{"formula": "Ir(111) with adsorbed CC(CF₃)O", "xc": "rev-vdW-DF2", "shortest interfacial C–Ir bond, adsorbate C to surface Ir [Å]": 1.98, "shortest interfacial O–Ir bond, adsorbate O to surface Ir [Å]": 2.10, "length of the longest C-C bond within the adsorbed species [Å]": 1.53, "d_C–O of the adsorbed species [Å]": 1.34, "d_C–F of the adsorbed species [Å]": 1.35}
{"formula": "adsorbed cyclic CH₂CH₂CH₂CH₂CH₂CH₂CH₂CH on the IrAl(110) surface exposing both Al and Ir", "xc": "rev-vdW-DF2", "shortest interfacial C–Ir bond, adsorbate C to surface Ir [Å]": 2.22, "length of the longest C-C bond within the adsorbed species [Å]": 1.55, "d_C–H of the adsorbed species [Å]": 1.15}